DFT results

Formula & Space group & Functional & Volume [Å³/atom] \\
\hline
NbTi$_{3}$O$_{8}$ & No. 10 & PET-OMat-S (machine-learned potential) & 11 \\